{"compound": "CH on the mixed aluminum/scandium-terminated Al3Sc (111) surface", "method": "rev-vdW-DF2", "shortest C–Al bond length between adsorbate and surface [angstrom]": 2.04, "shortest C–Sc bond length between adsorbate and surface [angstrom]": 2.72, "C–H bond distance in the adsorbate [angstrom]": 1.11}